According to PW91, the L12 MnNi3 (111) surface (space group #221) (6.1-Å-thick slab) has a magnetization M of 1.36 μB per atom. At the LDA level, BiInMnTe4 (space group #160) shows a magnetization M of 0.66 μB per atom. At the GGA-PBE level, a (11-20)-oriented slab of CoPd (≈8 Å thick, Pd → Pt substitution at the outermost Pd sites) shows a magnetization M of 1.13 μB per atom. At the PW91 level, HfO4V (space group #26) shows a magnetization M of 0.17 μB per atom. According to GGA-PBE, Al2CoMo12Pt (space group #202) has a magnetization M of 0.04 μB per atom. According to revPBE, the Ni5Pd2 (100) surface (space group #12) (12.5-Å-thick slab) has a magnetization M of 0.58 μB per atom. According to LDA, AlMn2Zn (space group #123) has a magnetization M of 1.32 μB per atom. According to WC, the (001) surface of rutile CrO2 (space group P42/mnm) (5.8 Å film) has a magnetization M of 0.67 μB per atom. According to GGA-PBEsol, the NiPt (100) surface (space group #12) (4.4-Å-thick slab) has a magnetization M of 0.59 μB per atom. At the LDA level, a (0001)-oriented slab of HfTi3 (≈9 Å thick, Hf → Al substitution at the outermost Hf sites) shows a magnetization M of 0.06 μB per atom. At the GGA-PBE level, the Cl4MnNa2 (010) surface (space group #55) (12.0-Å-thick slab) shows a magnetization M of 0.71 μB per atom. At the GGA-PBE level, Eu4S3Se (space group #221) shows a magnetization M of 3.50 μB per atom. At the GGA-PBE level, the Al2CoRh (110) surface (space group #123) (6.2-Å-thick slab) shows a magnetization M of 0.11 μB per atom. At the rev-vdW-DF2 level, the Fe3Sn (110) surface (space group #225) (8.4-Å-thick slab) shows a magnetization M of 1.73 μB per atom. According to LDA, CaMnFeAs2 (space group I-4m2) has a magnetization M of 0.48 μB per atom. According to PBE+D3(BJ), an atomically thin sheet of HfSe6TaV (space group #146) (2-layer-thick film) has a magnetization M of 0.20 μB per atom. At the WC level, the B2 MnNi (110) surface (16.3-Å-thick slab) shows a magnetization M of 2.18 μB per atom. According to vdW-DF-C09, the (111) surface plane of awaruite (FeNi3) (4.0-Å-thick slab) has a magnetization M of 1.16 μB per atom. At the GGA-PBEsol level, the (11-20) surface of CoNi (space group R-3m) (4.9 Å film) shows a magnetization M of 1.25 μB per atom. According to GGA-PBE, Fe3Ge2RuZn2 (space group #107) has a magnetization M of 0.35 μB per atom. According to mBJ, BiFeO6PbZr (space group #44) has a magnetization M of 0.50 μB per atom. At the SCAN level, Al8Co3Cu3NiPt (space group #25) shows a magnetization M of 0.13 μB per atom. According to rev-vdW-DF2, Br12Ir2MnTi (space group #5) has a magnetization M of 0.31 μB per atom. According to GGA-PBEsol, Co (space group #225) has a magnetization M of 1.62 μB per atom. When it is measured, the saturation moment per atom is 1.74 μB (fcc, saturation magnetization).